{"compound": "interstitial O near the interface of amorphous Al2O3 on amorphous InGaZn4O7", "system": "0.1 Å into the amorphous Al2O3 from interface 1, bonded to 2 O at charge +2, bonded to 2 Al + 3 Zn at charge -2", "method": "TASK", "remark": "one site in one model; shallow levels aren't counted; includes a wider rearrangement of the stack; the defect moves or rebonds away from this site; its depth differs with its charge", "stable charge with the Fermi level at the VBM of amorphous InGaZn4O7 [e]": 2, "stable charge with the Fermi level at the CBM of amorphous InGaZn4O7 [e]": -2}
{"compound": "In on Hf's site near the interface of amorphous HfO2 on amorphous InGaZn4O7", "system": "2.6 Å into the amorphous HfO2 from interface 1, at a site bonded to 7 O", "method": "r2SCAN", "remark": "one site in one model; shallow levels aren't counted; includes a wider rearrangement of the stack", "stable charge with the Fermi level at the VBM of amorphous InGaZn4O7 [e]": 1, "stable charge with the Fermi level at the CBM of amorphous InGaZn4O7 [e]": -1}